Calculated properties

r²SCAN predicts that Fe12CoGe3 (Pm-3m) has an absorptive part of the interband relative permittivity at 3 eV of 12 and an absorptive part of the interband relative permittivity at 5 eV of 6.9.

r²SCAN predicts that Zr2Ti2GeSi (No. 99) has an absorptive part of the interband relative permittivity at 0.5 eV of 31, an absorptive part of the interband relative permittivity at 0.75 eV of 24, an absorptive part of the interband relative permittivity at 1 eV of 27, an absorptive part of the interband relative permittivity at 1.25 eV of 28, an absorptive part of the interband relative permittivity at 1.5 eV of 27 and an absorptive part of the interband relative permittivity at 2 eV of 19.

r²SCAN gives VNiPt2 (Pmmn) an absorptive part of the interband relative permittivity at 0.5 eV of 52, an absorptive part of the interband relative permittivity at 0.75 eV of 56, an absorptive part of the interband relative permittivity at 1 eV of 52, an absorptive part of the interband relative permittivity at 1.25 eV of 46, an absorptive part of the interband relative permittivity at 1.5 eV of 54 and an absorptive part of the interband relative permittivity at 2 eV of 55.

r²SCAN predicts that MgAu3Zn2 (P4/mmm) has an absorptive part of the interband relative permittivity at 3 eV of 4.4 and an absorptive part of the interband relative permittivity at 5 eV of 3.5.

r²SCAN predicts that the Y-Ni-Pt-Al compound Y2NiPt3Al2 (No. 156) has an absorptive part of the interband relative permittivity at 0.5 eV of 90, an absorptive part of the interband relative permittivity at 0.75 eV of 49, an absorptive part of the interband relative permittivity at 1 eV of 29, an absorptive part of the interband relative permittivity at 1.25 eV of 21, an absorptive part of the interband relative permittivity at 1.5 eV of 17 and an absorptive part of the interband relative permittivity at 2 eV of 12.

r²SCAN gives MgPd5Se (P4/mmm) an absorptive part of the interband relative permittivity at 3 eV of 12 and an absorptive part of the interband relative permittivity at 5 eV of 5.1.

r²SCAN predicts that BaIn2Sn2 (I4/mmm) has an absorptive part of the interband relative permittivity at 0.5 eV of 75, an absorptive part of the interband relative permittivity at 0.75 eV of 56, an absorptive part of the interband relative permittivity at 1 eV of 38, an absorptive part of the interband relative permittivity at 1.25 eV of 27, an absorptive part of the interband relative permittivity at 1.5 eV of 23 and an absorptive part of the interband relative permittivity at 2 eV of 24.

r²SCAN gives the Rh-Zn-Ga compound RhZnGa4 (No. 140) an absorptive part of the interband relative permittivity at 3 eV of 19 and an absorptive part of the interband relative permittivity at 5 eV of 7.9.

r²SCAN gives La2ScZn3Ga4 (P-4m2) an absorptive part of the interband relative permittivity at 0.5 eV of 63, an absorptive part of the interband relative permittivity at 0.75 eV of 45, an absorptive part of the interband relative permittivity at 1 eV of 37, an absorptive part of the interband relative permittivity at 1.25 eV of 33, an absorptive part of the interband relative permittivity at 1.5 eV of 30 and an absorptive part of the interband relative permittivity at 2 eV of 25.

r²SCAN gives BiInNbO6 (bismuth indium niobium oxide) (No. 102) an absorptive part of the interband relative permittivity at 3 eV of 3.5 and an absorptive part of the interband relative permittivity at 5 eV of 7.8.

r²SCAN gives Zr6RhAs2 (P-62m) an absorptive part of the interband relative permittivity at 3 eV of 12 and an absorptive part of the interband relative permittivity at 5 eV of 12.

r²SCAN gives Y2RhIrB2N2 (No. 115) an absorptive part of the interband relative permittivity at 3 eV of 9.1 and an absorptive part of the interband relative permittivity at 5 eV of 7.1.

r²SCAN gives BaRh2In (P63/mmc) an absorptive part of the interband relative permittivity at 3 eV of 15 and an absorptive part of the interband relative permittivity at 5 eV of 2.9.

r²SCAN predicts that Ba3Cu4P4 (barium copper phosphide) (No. 164) has an absorptive part of the interband relative permittivity at 0.5 eV of 25, an absorptive part of the interband relative permittivity at 0.75 eV of 7.4, an absorptive part of the interband relative permittivity at 1 eV of 8.3, an absorptive part of the interband relative permittivity at 1.25 eV of 8.9, an absorptive part of the interband relative permittivity at 1.5 eV of 14 and an absorptive part of the interband relative permittivity at 2 eV of 7.6.

r²SCAN gives Pt2CuGe (Cmcm) an absorptive part of the interband relative permittivity at 0.5 eV of 38, an absorptive part of the interband relative permittivity at 0.75 eV of 35, an absorptive part of the interband relative permittivity at 1 eV of 36, an absorptive part of the interband relative permittivity at 1.25 eV of 24, an absorptive part of the interband relative permittivity at 1.5 eV of 19 and an absorptive part of the interband relative permittivity at 2 eV of 16.

r²SCAN predicts that LaRh3SnB (lanthanum rhodium tin boride) (No. 63) has an absorptive part of the interband relative permittivity at 3 eV of 13 and an absorptive part of the interband relative permittivity at 5 eV of 7.1.